At the MACE-MPA-0+D3(BJ) (machine-learned potential) level, TiHfPb2O6 (Pmm2, #25) shows a mean atomic volume of 13.6 Å3/atom.
According to HSE06@PBE, a 2D sheet of MgSnO2 (-1% in-plane biaxial strain) has a calculated minimum direct band gap of 3.299 eV.